First-principles data

We ran r2SCAN on AlLu2GdC in P4/mmm and found that its largest site-resolved magnetic moment is 6.96 μB, its Js is 0.00 T, its magnitude of the spin polarization at the Fermi level is 0.0 % and its energy advantage of parallel spin alignment over the best alternative arrangement is -10 meV per magnetic atom.
When UCaN2 in I4_1/amd is calculated with PBE, the calculated density is 8.53 g/cc, the signed distance to the hull of all other phases (positive above) is 60 meV atom⁻¹, the energy of cohesion is 5.90 eV per atom and the D(EF) is 0.94 per eV per atom.
When RbCsO in F-43m is calculated with HSE06, the computed band gap is 1.5 eV.
When MgLiBN2 in I-4m2 is calculated with HSE06, the computed minimum direct band gap is 4.69 eV and the calculated density is 1.85 g/cc. When MgLiBN2 (tetragonal) is measured, the density is 1.81 g/cm³ (X-ray density).
When Co2IBr2Cl in P222_1 is calculated with r2SCAN+U+rVV10, the calculated density is 4.08 g/cc and the signed distance to the hull of all other phases (positive above) is 49 meV atom⁻¹.
We ran PBE on chalcopyrite MgSiP2 in I-42d and found that its calculated density is 2.24 g/cc, its signed distance to the hull of all other phases (positive above) is -57 meV atom⁻¹ and its energy of cohesion is 3.70 eV per atom. When it is measured, the density is 2.296 g/cm³ (chalcopyrite, X-ray).
We ran r2SCAN on SnPdTi in P-62m and found that its largest site-resolved magnetic moment is 0.56 μB, its Js is 0.00 T, its magnitude of the spin polarization at the Fermi level is 0.0 % and its energy advantage of parallel spin alignment over the best alternative arrangement is -4 meV per magnetic atom.
We ran r2SCAN+rVV10 on InRbTe2 in I4/mcm and found that its shear modulus is 13 GPa and its E-modulus is 33 GPa.
We ran r2SCAN+rVV10 on PtAcSb in P6_3/mmc and found that its bulk modulus is 94 GPa.
We ran r2SCAN on PbRuGd in P-62m and found that its formation energy per atom is -0.3 eV per atom.
We ran PBEsol+DMFT at 600 K with a fixed double counting, paramagnetic on Ag2CoSe2 in Ibam (double counting: fixed, kelvin: 600) and found that its energy gap from paramagnetic DMFT is 0.0 eV, its m*/m_DFT from DMFT is 2.8, its linear specific-heat coefficient γ (DMFT, per f.u.) is 23.2 mJ/(mol K²), its maximum persistent local magnetic moment along one axis in the paramagnetic state (DMFT) is 1.4 μB and its largest DMFT instantaneous on-site magnetic moment (z component) is 1.85 μB.
When U5Ge4 in P6_3/mcm is calculated with r2SCAN, the volume per atom is 23 Å³ per atom.